Calculated properties

DFT (LDA) predicts that orthorhombic AlPbZnZr [No. 47] has a volume of 18.6 Å³ per atom.